V₂CuSn (P4/mmm, no. 123)
functional: DFT (r2SCAN)
mass density: 7.71 g/cm3
energy relative to the most stable decomposition products: 173 meV/atom
cohesive energy per atom: 4.08 eV/atom
density of states at the Fermi energy: 0.44 per eV per atom

BiGa₃O₆ (P2₁/c, no. 14)
functional: r2SCAN+rVV10
mass density: 7.79 g/cm3
energy relative to the most stable decomposition products: 48 meV/atom
cohesive energy per atom: 4.78 eV/atom

Y₂Mo₃N₆ (P6₃/mcm, no. 193)
functional: DFT (r2SCAN)
mass density: 7.03 g/cm3
cohesive energy per atom: 6.06 eV/atom

SrVO₃F (P6̄2c, no. 190)
functional: DFT (r2SCAN)
mass density: 3.97 g/cm3
energy relative to the most stable decomposition products: 5 meV/atom
cohesive energy per atom: 5.82 eV/atom

Sr₂MgPbO (P4/mmm, no. 123)
functional: r2SCAN+rVV10
mass density: 5.86 g/cm3
cohesive energy per atom: 3.77 eV/atom
density of states at the Fermi energy: 0.174 per eV per atom

Sr2SnWO6 (P21/c)
functional: DFT (r2SCAN)
mass density: 6.18 g/cm3
energy relative to the most stable decomposition products: 79 meV/atom
cohesive energy per atom: 5.78 eV/atom

ZrB₈ (Cm, no. 8)
functional: DFT (r2SCAN)
mass density: 3.95 g/cm3
energy relative to the most stable decomposition products: 96 meV/atom
cohesive energy per atom: 6.39 eV/atom
density of states at the Fermi energy: 0.10 per eV per atom

bismuth (I4₁/amd, no. 141)
functional: DFT (PBEsol)
mass density: 10.80 g/cm3
energy relative to the most stable decomposition products: 28 meV/atom
density of states at the Fermi energy: 0.46 per eV per atom
lab value: Bi (native bismuth, R-3m): density = 9.8 g/cm³

Cu₂Al₂O₅ (R3̄m, no. 166)
functional: DFT (r2SCAN)
mass density: 4.75 g/cm3
energy relative to the most stable decomposition products: 236 meV/atom
cohesive energy per atom: 5.19 eV/atom
density of states at the Fermi energy: 0.13 per eV per atom

Sr2SeI2 (R-3m)
functional: r2SCAN+rVV10
mass density: 4.38 g/cm3
energy relative to the most stable decomposition products: 23 meV/atom
cohesive energy per atom: 4.00 eV/atom

Mn₂IrPd₂Be (Pm, no. 6)
functional: DFT (r2SCAN)
mass density: 10.84 g/cm3
cohesive energy per atom: 4.58 eV/atom
density of states at the Fermi energy: 0.494 per eV per atom

Fe₅O₇ (Cm, no. 8)
functional: r2SCAN+U
mass density: 5.54 g/cm3
energy relative to the most stable decomposition products: 126 meV/atom

BaSn₂O₅ (I4̄m2, no. 119)
functional: DFT (r2SCAN)
mass density: 6.80 g/cm3
energy relative to the most stable decomposition products: 47 meV/atom
cohesive energy per atom: 5.04 eV/atom

YMoSe₃ (R32, no. 155)
functional: r2SCAN+rVV10
mass density: 5.63 g/cm3
energy relative to the most stable decomposition products: 238 meV/atom
cohesive energy per atom: 4.89 eV/atom

CaRuO₄ (P1̄, no. 2)
functional: DFT (r2SCAN)
mass density: 4.45 g/cm3
cohesive energy per atom: 5.10 eV/atom

Mn₂VTe₅ (P1, no. 1)
functional: r2SCAN+rVV10
mass density: 6.44 g/cm3
energy relative to the most stable decomposition products: 22 meV/atom
cohesive energy per atom: 3.53 eV/atom
density of states at the Fermi energy: 0.39 per eV per atom

PtAu₂ZrO₅ (Pm, no. 6)
functional: DFT (r2SCAN)
mass density: 9.82 g/cm3
energy relative to the most stable decomposition products: 83 meV/atom
cohesive energy per atom: 5.00 eV/atom
density of states at the Fermi energy: 0.13 per eV per atom

SrTiInSi₂ (Cmcm, no. 63)
functional: DFT (r2SCAN)
mass density: 4.62 g/cm3
energy relative to the most stable decomposition products: 319 meV/atom
cohesive energy per atom: 3.96 eV/atom
density of states at the Fermi energy: 0.55 per eV per atom

tungsten disulfide (P6̄2c, no. 190)
functional: r2SCAN+rVV10
mass density: 7.27 g/cm3
energy relative to the most stable decomposition products: 13 meV/atom
cohesive energy per atom: 5.75 eV/atom
lab value: WS2 (P63/mmc): cohesive energy = 5.71 eV per atom (heats of formation); WS2 (hexagonal, P63/mmc): density = 7.5 g/cm³ (298 K)

CsMgMnBi₂ (P4₂/mmc, no. 131)
functional: DFT (r2SCAN)
mass density: 5.98 g/cm3
energy relative to the most stable decomposition products: 17 meV/atom
cohesive energy per atom: 2.42 eV/atom
density of states at the Fermi energy: 0.27 per eV per atom

half-Heusler TiIrSb
functional: DFT (r2SCAN)
mass density: 10.39 g/cm3
energy relative to the most stable decomposition products: -228 meV/atom
cohesive energy per atom: 5.70 eV/atom

SrFe₂S₄ (I422, no. 97)
functional: DFT (r2SCAN)
mass density: 3.39 g/cm3
energy relative to the most stable decomposition products: -27 meV/atom
cohesive energy per atom: 4.40 eV/atom

Fe2CoSi (Cmcm)
functional: DFT (PBEsol)
mass density: 7.78 g/cm3
energy relative to the most stable decomposition products: 95 meV/atom
density of states at the Fermi energy: 1.11 per eV per atom

La2Ni (Pnma), no spin
functional: DFT (r2SCAN)
mass density: 6.91 g/cm3
cohesive energy per atom: 4.38 eV/atom
density of states at the Fermi energy: 0.95 per eV per atom

Cu₂MgGeTe₄ (I4̄2m, no. 121)
functional: r2SCAN+rVV10
mass density: 5.44 g/cm3
energy relative to the most stable decomposition products: 31 meV/atom
cohesive energy per atom: 3.33 eV/atom

Ni₂WO₆ (P4₂/mnm, no. 136)
functional: r2SCAN+U
mass density: 7.28 g/cm3
energy relative to the most stable decomposition products: 122 meV/atom

Li16Cu8V7O28(PO4) (P1)
functional: r2SCAN+U
mass density: 3.67 g/cm3
energy relative to the most stable decomposition products: 32 meV/atom

ZrGaSi₂ (Pmma, no. 51)
functional: DFT (r2SCAN)
mass density: 5.20 g/cm3
energy relative to the most stable decomposition products: 44 meV/atom
cohesive energy per atom: 4.92 eV/atom
density of states at the Fermi energy: 0.20 per eV per atom

lithium chromium oxide (P3̄m1, no. 164)
functional: r2SCAN+U
mass density: 4.24 g/cm3

Tl2Bi2Te (R-3m)
functional: DFT (r2SCAN)
mass density: 8.61 g/cm3
energy relative to the most stable decomposition products: 31 meV/atom
cohesive energy per atom: 2.39 eV/atom
density of states at the Fermi energy: 0.04 per eV per atom

Cr₂NbN₂ (P3̄, no. 147), spin-restricted
functional: r2SCAN+rVV10
mass density: 6.92 g/cm3
cohesive energy per atom: 5.30 eV/atom
density of states at the Fermi energy: 0.831 per eV per atom

Sn₂MoO₄ (P2₁/c, no. 14)
functional: r2SCAN+rVV10
mass density: 6.61 g/cm3
energy relative to the most stable decomposition products: 51 meV/atom
cohesive energy per atom: 5.19 eV/atom
density of states at the Fermi energy: 0.13 per eV per atom